DFT results

Within CCSD(T)//ωB97X-D3(BJ), the gas-phase dissociative electron attachment e⁻ + GaMe(NMe2) → GaMe + NMe2⁻ (remark: not checked against measurements) is found to have an E_th (thermochemical, 0 K) of 1.11 eV.

Within transition-state theory with Eckart tunneling on ωB97M-V//ωB97X-D3(BJ), the gas-phase oxidative addition Mo(CH2CHCH2)Cp(CO) + SiH2Cl2 → MoH(CH2CHCH2)(SiHCl2)Cp(CO) (remark: this method missed its lab check on rates; may be far slower at low pressure) is found to have a log10 of the high-pressure-limit rate constant (cm³ molecule⁻¹ s⁻¹) at 100 °C of -17.0, a log10 of the high-pressure-limit rate constant (cm³ molecule⁻¹ s⁻¹) at 200 °C of -16.7, a log10 of the high-pressure-limit rate constant (cm³ molecule⁻¹ s⁻¹) at 300 °C of -16.5 and a log10 of the high-pressure-limit rate constant (cm³ molecule⁻¹ s⁻¹) at 400 °C of -16.3.

the CH₃NC(CH₃)(O)O* fragmentation step giving CH₃C(O)O* + CH₃N* on an Cu(111) slab was studied in harmonic transition-state theory on r2SCAN+rVV10//rev-vdW-DF2 (remark: the same calculation in rev-vdW-DF2 missed its lab check on barriers), where its log10 of the forward rate constant in s⁻¹ at 200 °C equals 8.6, its log10 of the forward rate constant in s⁻¹ at 300 °C equals 9.5, its log10 of the forward rate constant in s⁻¹ at 400 °C equals 10.1 and its log10(k_rev/s⁻¹) at 300 °C, per site at unit coverages equals -3.0.

Within GGA-PBEsol, wurtzite AlN containing 16.7 at.% yttrium relative to total cations ((0001) layer biaxially strained by +3%, one Al₄₀Y₈N₄₈ quasirandom cell, no configurational averaging) (remark: the same calculation in r2SCAN+rVV10 missed its lab check) is found to have an electromechanical coupling factor kt² of 20.3 %.

Within r2SCAN-D4//PBE0-D3(BJ), the gas-phase reaction [CH3][N]1[SiH]2[N]([CH3])[C]12[CH3] → [CH3][N]1[SiH]2[N][C]12[CH3] + CH3 is found to have a ΔH_rxn at 298 K of 245.2 kJ mol⁻¹.

Within r2SCAN+rVV10, the band of the bend of OH bonded to two Hf (mixed with the torsion of OH bonded to Hf; the 4th highest in wavenumber of 5 such; one mode per cell) at the reacting site after the step O-H* + HfI4 → O-HfI3* + HI on hydroxylated monoclinic HfO₂(1̄11) with terminal and bridging OH densities of 2.3 and 2.3 nm⁻² respectively (1.3 nm² surface cell) (remark: not checked against measurements; the product may have lower forms) is found to have an infrared intensity per cell for polarization perpendicular to the surface of 0.4 km/mol.

Ti(NH₃)F₃* dissociation into TiF₃* and NH₃* on the N/Ti-terminated TiN(100) surface was studied in optB88-vdW//rev-vdW-DF2 (remark: this method puts whole depositions too far uphill), where its ΔE_rxn (species adsorbed separately) equals 0.35 eV.

Within PBE0-D3(BJ) on r2SCAN+rVV10 geometries, one Ar atom in fluorosilicate glass (SiOF) with 7% F (modelled as Si36F8O68) (at one cell's lowest site, centred 3 Å from the nearest atom of the undisturbed glass, closest contact Ar to F 3.08 Å) (remark: not checked against measurements; the glass is a bond-switching model) is found to have an incorporation energy E_inc (free-gas reference, negative means bound) of -0.20 eV.

An O atom (neighbours Ga at 1.81 Å (which has 4 O), Zn at 2.03 Å (4 O), In at 2.13 Å (4 O), Zn at 2.37 Å (4 O); 3.45 Å from the defect) at an O vacancy (charge +1; the missing O was bonded to 2 In and 1 Zn; nearest metals In at 2.1 Å, In at 2.3 Å, Zn at 2.3 Å, In at 3.0 Å and In at 3.2 Å) in amorphous In-Ga-Zn-O (In:Ga:Zn = 2:1:3) was studied in LAK on r2SCAN geometries (remark: not checked against measurements; a learned potential made the glass; this form is never the stable one in HSE06), where its ¹⁷O isotropic hyperfine coupling constant equals -47.4 MHz, its principal value of A(¹⁷O) with the smallest magnitude equals -38.3 MHz, its principal value of A(¹⁷O) with the second-largest magnitude equals -38.6 MHz and its ¹⁷O hyperfine principal value (largest in magnitude) equals -65.3 MHz.

The reaction NH3(g) + H* → NH2* + H2(g) (exchange with a surface group; the molecule's H atom bonds to the surface group's H atom, and the rest of the molecule stays on the surface) at a surface Ga atom on otherwise bare GaN(112̄0) (1.14 nm² supercell) was studied in r2SCAN+rVV10 (remark: the saddle covers only a later part of the step), where its ZPE correction to the activation barrier, relative to the adsorbed state equals -0.19 eV and its ZPE correction to the transition state energy, referenced to the separated reactants equals -0.05 eV.

Within HSE06 ΔSCF on r2SCAN+rVV10 geometries, an N atom (in a molecule with no bond to the surface; bonded to 2 C and Hf; one of 3 alike) of intact adsorbed HfCp(NMe2)3 on amorphous SiO2 with 4.1 Si-CH3 per nm² (coverage 0.69 per nm²) (remark: not checked against measurements; one small patch, and a learned potential made the glass) is found to have a ΔBE(N 1s) vs. N bonded to 2 C and 1 Hf in HfCp(NMe2)3(g) of -0.80 eV.

A C atom (bonded to 3 H and Si; C-Si 1.90 Å) of intact adsorbed SiMe4 on (2×2)-O/Ru(0001) (0.25 ML, hcp hollow) (surface coverage 0.99 nm⁻²) was studied in r2SCAN ΔSCF on r2SCAN+rVV10 geometries (remark: not checked against measurements), where its core-level C 1s binding-energy shift (relative to C bonded to 3 H and Si in gaseous SiMe4, after adding the adsorbate-free surface's work function) equals -1.07 eV, its initial-state part of the C 1s shift (relative to C bonded to 3 H and Si in gaseous SiMe4, after adding the adsorbate-free surface's work function) equals 1.49 eV and its final-state (screening) part of the C 1s shift (relative to C bonded to 3 H and Si in gaseous SiMe4, after adding the adsorbate-free surface's work function) equals -2.56 eV.

Within PBE0-D3(BJ), gaseous SbBr is found to have a molecular dipole moment of 1.76 D, an E_HOMO of -6.35 eV, a computed H-L gap of 3.34 eV, a ZPE of 1.6 kJ mol⁻¹, a standard absolute molar entropy, 298 K of 262 J/(mol K) and a strongest IR band position (harmonic) of 260 cm^-1.

Within HSE06 on r2SCAN geometries, an O atom (bonded to 2 In and 2 Zn; 3.27 Å from the defect) at an O vacancy (charge +2; the missing O was bonded to 2 In and 2 Zn; nearest metals Zn at 2.4 Å, In at 2.4 Å, In at 2.4 Å, Zn at 2.9 Å and Zn at 3.4 Å) in amorphous In-Ga-Zn-O (In:Ga:Zn = 1:1:4) (remark: such values missed their lab check; a learned potential made the glass) is found to have a ¹⁷O quadrupolar coupling constant C_Q of -3.12 MHz.

Within B3LYP-D4/C-PCM, the aqueous cleavage of the Si-O bond of Si(OSiH3)(OH)2-OSiH3 (a cluster model of SiO2) by HF2⁻ (3 further explicit waters, etchant at 1 mol/L, associative path) (remark: this method missed its lab check) is found to have an increase in Gibbs energy at 25 °C across the pair of points setting the barrier in ωB97M-V of 59.0 kJ mol⁻¹.

perovskite CaHfO3 (stress-free, space group Pnma, pseudocubic axes a ≤ b ≤ c, single domain at 0 K and fixed strain) was studied in r2SCAN+rVV10 with its own Born charges and ε∞, where its static dielectric constant ε_0 in the a direction equals 33.7, its b-axis static dielectric constant equals 22.6 and its static relative permittivity along the c axis equals 22.6.